Computed values

Calculations on MgPdInSn (P3m1) with GGA-PBEsol yield an average volume per atom of 22.5 Å³/atom.
Calculations on Cd3ZnTe3S (Pmm2) (under uniaxial strain of +1% in the [001] direction) with Stillinger-Weber (force field) yield an average volume per atom of 30.1 Å³/atom.
Calculations on MgZnSi2SbP3 (P1) with N12 yield an average volume per atom of 21.0 Å³/atom.
With optB88-vdW, we obtain for HgIn2PbBr4 (C2/m) an average volume per atom of 34.3 Å³/atom.